Computed values

GaN with Si3N4 films on its polar faces, N vacancy (charge 0; spin moment 1 μB; 5.1 Å into the amorphous Si3N4 from the interface at the Ga face (0001) of GaN; nearest its centre are Si at 1.4 Å, Si at 2.0 Å and N at 2.7 Å) in a stack / PBEsol on HSE06 geometries (remark: atoms' shifts narrowly missed their lab check; one small model of the interface; includes a wider rearrangement of the stack; atoms move off their sites; a lower structure may be missing) / defect-induced chemical shift of the silicon 2p binding energy (initial state, one atom, lower-valued of 2 environments at 3.1 Å from the defect centre) -0.80 eV / defect-induced Si 2p BE shift without final-state effects (one atom 3.1 Å from the defect center, higher signed value of the 2 site types there) -0.26 eV / initial-state N 1s core-level binding-energy shift from the defect, 2-atom mean at 3.1 Å from the defect's centre, sort ranked 3rd highest in value of 3 there -0.33 eV / initial-state ΔBE(N 1s) due to the defect (single atom, 2nd highest ΔBE of 3 site types 3.1 Å from defect center) -0.14 eV / defect-induced initial-state N 1s binding-energy shift for one atom 3.1 Å from the defect center (highest value among 3 site types at that distance) 0.11 eV / defect-induced chemical shift of the nitrogen 1s binding energy (initial state, one atom, lower-valued of 2 environments at 3.2 Å from the defect centre) -0.60 eV
O vacancy at the 180° domain wall on (010) in polar orthorhombic (Pca2₁) HfO2, with the tetragonal pattern kept and the polar layers in register, at +1% biaxial strain across the polar axis, charge +2, defect at (0.25, 0.75, 0.25) of the non-polar parent's cell, 3-fold O site, one defect per 53 Å² of wall / r2SCAN+rVV10 (remark: not checked against measurements; the wall slides freely from some places; the wall is held partway through a step, so it depends on the defects' spacing; uncorrected for its images' field, which can attract the wall) / defect binding energy at the domain wall, where positive values favor binding 0.572 eV
the gas-phase dissociative electron attachment e⁻ + SnF(hmds) → SnF + hmds⁻, hmds: bis(trimethylsilyl)amido / r2SCAN-D4//ωB97X-D3(BJ) (remark: not checked against measurements) / minimum energy thermochemically required for the reaction at 0 K 0.96 eV
Au [Fm-3m], Cr migration by the vacancy mechanism, on Au's site, paired with a vacancy of Au / r²SCAN (remark: not checked against measurements) / Em (3D) 0.81 eV / E_saddle,max (solute hops) − E_min (solute–vacancy pair) 0.81 eV / solute–vacancy binding energy (positive = attractive) 0.01 eV
a 6-atom Co cluster on α-cristobalite SiO2(101) with 4.9 single silanols per nm², lowest form found, unreacted with the surface / HSE06+D3(BJ)//r2SCAN+rVV10 (remark: the same calculation in r2SCAN+rVV10 missed its lab check; may include a change of the surface itself; a much lower form may have been missed; rests on an intact structure that is metastable against reacting with the surface; the program warned about an electronic state; the flat form may be barely stable, or a saddle; the flat form isn't level) / binding energy per atom relative to isolated adatoms (positive = bound) 1.15 eV / average energy per atom needed to remove all atoms of the cluster from the surface to vacuum as free atoms 1.75 eV / fragmentation energy, N → 4 + 2 atoms, both fragments adsorbed 2.14 eV
transgranular (lattice) diffusion of As in fcc Ir / PBEsol (remark: the same calculation in r2SCAN missed its lab check) / Q = E_f + Em (E_f = 0 if no defect must form) 3.43 eV
amorphous InGaZnO4 of low density (5.53 g/cm³), O atom (of a hydroxyl; neighbours Ga at 1.95 Å (which has 4 O), Zn at 1.98 Å (4 O); H at 1.002 Å; 1.0 Å from the defect) at interstitial H (charge +1; as a hydroxyl; nearest metals Ga at 2.3 Å, Zn at 2.3 Å, Zn at 2.7 Å, Ga at 2.8 Å and In at 3.0 Å) / HSE06 on r2SCAN geometries (remark: such values missed their lab check; a learned potential made the glass) / NQCC C_Q for ¹⁷O 6.63 MHz / quadrupolar asymmetry 0.20
H interstitial in amorphous In-Ga-Zn-O (In:Ga:Zn = 4:1:1), simulation cell of 174 atoms, sample ID 3 / HSE06 (relaxed in HSE06) (remark: a learned potential made the glass; the activation energy is too high, to judge by measurements) / percolation threshold energy for long-range hopping above the most stable site, charge state +1 1.21 eV
the reaction Al(N(CH3)2)2(iPr-amd)* → Al(N(CH3)2)(iPr-amd)* + N(CH3)2* on Al-terminated NiAl(100), iPr-amd: N,N'-diisopropylacetamidinate / optB88-vdW//rev-vdW-DF2 (remark: the same calculation in rev-vdW-DF2 missed its lab check) / activation energy from the adsorbed reactant 0.48 eV / apparent activation barrier, referenced to the gas-phase reactant -2.66 eV
subsurface interstitial N under the Mo/Si-terminated tetragonal MoSi2(110) surface, the most weakly bound atom of an adsorbed layer of 5.6 N atoms/nm² (3 per cell), with the others left on the surface, most stable site up to 2.15 Å deep / RPBE on rescaled rev-vdW-DF2 geometries (remark: the same calculation in rev-vdW-DF2 missed its lab check on pure metals; metastable, as a structure with another adatom moved lies lower) / ΔE relative to on-surface N 1.23 eV
amorphous ternary oxide containing indium and gallium in a mole ratio of 1 to 2, O atom (bonded to 3 Ga; 3.45 Å from the defect) at an O vacancy (charge 0; the missing O was bonded to 3 In and 1 Ga; nearest metals Ga at 1.8 Å, In at 2.0 Å, In at 2.0 Å, In at 2.8 Å and In at 3.6 Å) / r²SCAN (remark: not checked against measurements; a learned potential made the glass; with the core hole its sign may differ) / ΔEB(O 1s, initial state) with respect to the pristine-film O average 0.76 eV / initial-state O 1s core-level binding energy shift relative to the same atom in the defect-free structure -0.06 eV
cleavage of CH3F* into CH3* and F* on Al/Cu-terminated η2-CuAl(001) (setting with b shortest and a longest) / RPBE//rev-vdW-DF2 (remark: not checked against measurements) / reaction energy E_rxn, non-interacting separate adsorbates -2.68 eV
six-coordinate site of α-AlF3(01-12), reaction Al* + 3 F* + 2 Ga(NMe2)3(g) → Al vacancy + AlF(NMe2)2(g) + 2 GaF(NMe2)2(g) at a top Al atom (originally bonded to 6 F), 1.92 nm² supercell / r2SCAN+rVV10 (remark: this method missed its lab check on which materials etch) / ΔE_rxn per atom removed (overall reaction) 6.30 eV
zinc-blende ZnSe [F-43m], In on Zn's site next to interstitial H, charge 0, C3v symmetry, local vibrational mode: the highest of 2, mainly a stretch of In-H / r²SCAN / harmonic frequency shift on replacing the defect's hydrogen with deuterium -440.3 1/cm / harmonic H/D frequency ratio with the defect's H replaced by D 1.409
Ti2N [P42/mnm], Fe migration by the interstitial mechanism / optB86b-vdW on r2SCAN geometries (remark: not checked against measurements) / Em along [001] 0.31 eV / upper bound on the migration barrier for three-dimensional diffusion 2.29 eV / solution energy at the highest saddle point, relative to bulk Fe 3.32 eV
pristine (10-10) face of AlN, ordered monolayer of the thiol C6HF5S (R-SH → RS* + H*, R = pentafluorophenyl, H* on a surface anion) / BEEF-vdW on rev-vdW-DF2 geometries (remark: not checked against measurements; a small difference, which magnifies errors) / energy change per molecule added on taking the packing density from 2.59 to 3.24 per nm² (negative if energy is released) -2.8 eV / energy change per molecule added on taking the packing density from 3.24 to 4.32 per nm² (negative if energy is released) -1.8 eV
scission of surface-bound AlH2(CH3) into surface-bound AlH2 and CH3 on the Al/Ru termination of RuAl(110) / rev-vdW-DF2 (remark: this method missed its lab check; a bond is so stretched that an adsorbate may be little more than its pieces; the barrier may be far too high, as the path may not begin at the reactant's lowest pose; no saddle, as the path falls straight to the products) / maximum energy along the proposed reaction path, relative to the adsorbed reactant 1.22 eV
one Al adatom at the triangular-microfaceted B step of the Hf(0001) surface / r2SCAN+rVV10 (remark: this method missed its lab check on metal adatoms; the slab's magnetism may be an artefact) / E_ads(step foot) relative to the gas-phase atom (negative = exothermic) -4.623 eV
wurtzite BeO [P63mc], F_i center, in the energetically most favorable arrangement on its migration route / PBEsol (remark: a rival form or path lies close; not checked against measurements) / algebraically smallest eigenvalue of Pij, the elastic dipole tensor, in the +1 charge state with EF at the valence-band edge (positive if the crystal expands) 10.3 eV / P2 (principal elastic dipole components ordered P1 ≤ P2 ≤ P3, positive = expansive), q = +1, EF = E_VBM 14.8 eV / largest eigenvalue of the defect force-dipole tensor at charge +1, with the Fermi level at the valence band edge (positive when the defect expands the lattice) 26.4 eV
wurtzite ZnO [P63mc], S_O–V_O center, charge +1, spin 1/2, about Cs symmetry, nucleus: Zn with 2 O at 1.93 Å and 1 S at 2.24 Å, with the most spin / HSE06 (remark: this charge is never the stable one) / eQV_zz/h (⁶⁷Zn) 32.3 MHz / η_EFG 0.48 / atomic spin population (Voronoi partitioning) 0.198 electrons / s-projected spin magnetization within the atom's PAW sphere 0.024 electrons / site-projected net spin of p character (PAW sphere) 0.043 electrons / integrated d spin density inside the atomic PAW sphere 0.005 electrons
wz-Zn0.67Mg0.33O with Sc and compensating vacancies on 8.33% and 4.17% of the cation lattice sites, respectively, no applied stress, one SQS realization with cell contents Zn26Mg16Sc4O48, uniformly poled (one domain) / LDA (remark: not checked against measurements) / piezoelectric tensor component e31 -0.36 C/m² / piezoelectric tensor component e15 -0.34 C/m² / e31,eff of a substrate-clamped thin film -2.71 C/m²
the reaction SiH3CH3* → CH3* + SiH3* on Si-terminated Mo3Si(110) precovered with 17.7 F per nm², 1.35 nm² cell / RPBE//rev-vdW-DF2 (remark: not checked against measurements; the surface itself rearranges; the layer rearranges into a higher form than its reference, and a lower one may exist) / reaction energy E_rxn, non-interacting separate adsorbates 3.60 eV
otherwise clean Si(001)-(2×1) surface whose top layer is Ge, reaction AsH* → As* + H* (decomposition of an adsorbed fragment; the group's H moves to a surface Ge atom that is two bonds from its site) bridging the two atoms of one dimer (Ge and Ge), cell area 2.36 nm² / r2SCAN+rVV10 (remark: the path was followed in a higher electronic state) / change in the cell's outward dipole with the products adsorbed, from the surface before the step -0.02 e Å
second intermediate in the aqueous cleavage of the Si-Si bond of Si(OH)F-Si on an edge of a ten-atom cage cut from silicon and capped with H, as on a (100) face (a cluster model of silicon) by HF2⁻ with NH4⁺, 3 further explicit waters, etchant at 1 mol/L, its parts already together, associative path; at this point: with the bond broken and a new group on the center / ωB97M-V/SMD//B3LYP-D4 / intrinsic atomic orbital (IAO) charge on the Si center 1.64 e / leaving Si atom charge (IAO) -0.41 e